Simulation summary

When InB3SbAs3 in P1 is calculated with DFT (r2SCAN), the enthalpy of formation is 0.19 eV per atom.
We ran DFT (LDA) on ordered VPtS3Te0.5Se0.5 in P1 (remark: doubtful: it includes the strain energy of another functional's geometry) and found that its enthalpy of formation is -0.73 eV per atom.
We ran DFT (r2SCAN) on Ta2MoIr8Ni in P3m1 and found that its enthalpy of formation is -0.11 eV per atom.
We ran optB88-vdW on GaB2Sb3 in Imm2 (remark: doubtful: it includes the strain energy of another functional's geometry) and found that its enthalpy of formation is 0.29 eV per atom.
When Ag5Al2 in I4/mmm is calculated with DFT-PBEsol, the enthalpy of formation is -0.09 eV per atom.
When ordered AlSnTe0.5Se0.5 in P2/m is calculated with r²SCAN+rVV10, the enthalpy of formation is -0.32 eV per atom.
When PdCuIn in P-6m2 is calculated with r²SCAN+rVV10 (remark: doubtful: it includes the strain energy of another functional's geometry), the enthalpy of formation is -0.27 eV per atom.
When VIr4Ni3 in I4/mmm is calculated with PET-OMat-S (machine-learned potential), the enthalpy of formation is -0.18 eV per atom.
When Ag3Cu3P2S8 in P1 is calculated with PBEsol+D3 (remark: doubtful: it includes the strain energy of another functional's geometry), the enthalpy of formation is -0.33 eV per atom.
We ran PET-OMAD-S (machine-learned potential) on Rb2HCl in P4/mmm and found that its enthalpy of formation is -1.06 eV per atom.
When Ba2IrPdIn4 in Amm2 is calculated with DFT-PBEsol, the enthalpy of formation is -0.49 eV per atom.
When Nb4ZrC4 in I4/m is calculated with PET-MAD-S 1.6 (machine-learned potential), the enthalpy of formation is -0.76 eV per atom.
We ran DFT (LDA) on MgHf5 in P-62m (remark: doubtful: it includes the strain energy of another functional's geometry) and found that its enthalpy of formation is 0.09 eV per atom.
When CrRh2 in Cm is calculated with hybrid DFT (HSE06), the enthalpy of formation is 0.34 eV per atom.
When LaPd2Zn2 in I4/mmm is calculated with DFT-PBEsol, the enthalpy of formation is -0.60 eV per atom.
We ran DFT (LDA) on ordered Sr0.5Ca0.5S0.5Se0.5 in R3m and found that its enthalpy of formation is -2.34 eV per atom.
We ran SevenNet-l3i5 (machine-learned potential) on Ga2Y3N5 in C2/m and found that its enthalpy of formation is -0.96 eV per atom.
We ran RPA@r²SCAN on Ti2HfC in P63/mmc (remark: doubtful: it includes the strain energy of another functional's geometry) and found that its enthalpy of formation is -0.45 eV per atom.
When Cd4Sn3S2Te5 in Cm is calculated with MACE-MPA-0 (machine-learned potential), the enthalpy of formation is -0.37 eV per atom.
We ran DFT (r2SCAN) on Hf2Ta2C3 in C2/m and found that its enthalpy of formation is -0.94 eV per atom.
We ran DFT (r2SCAN) on Al3NiCu2 in P4mm and found that its enthalpy of formation is -0.33 eV per atom.
When Y5As in R-3m is calculated with r²SCAN+D3(BJ)-ATM, the enthalpy of formation is -0.48 eV per atom.
When GeWS2Se2 in P-3m1 is calculated with DFT (LDA), the enthalpy of formation is -0.37 eV per atom.
We ran AM05 on BaAu3Ni2 in P6/mmm and found that its enthalpy of formation is -0.25 eV per atom.